DFT results

Calculations on CaAg₂ (space group Imma, #74) (averaged over orientations, single crystal with fully diffuse surfaces) with PBEsol + a Boltzmann size-effect model (remark: not checked against measurements; its bulk resistivity comes from a calculation that missed its lab check) yield a square-wire resistivity at 295 K and 5 nm linewidth of 38.9 μΩ·cm, a square-wire resistivity at 295 K and 10 nm linewidth of 23.4 μΩ·cm, a square-wire resistivity at 295 K and 20 nm linewidth of 15.4 μΩ·cm and a square-wire resistivity at 295 K and 50 nm linewidth of 10.6 μΩ·cm. With PBEsol + a Boltzmann size-effect model, we obtain for LiIr₃ (space group Imm2, #44) (averaged over orientations, single crystal with fully diffuse surfaces) (remark: not checked against measurements; its bulk resistivity comes from a calculation that missed its lab check) a square-wire resistivity at 295 K and 5 nm linewidth of 34.3 μΩ·cm, a square-wire resistivity at 295 K and 10 nm linewidth of 25.4 μΩ·cm, a square-wire resistivity at 295 K and 20 nm linewidth of 21.0 μΩ·cm and a square-wire resistivity at 295 K and 50 nm linewidth of 18.5 μΩ·cm.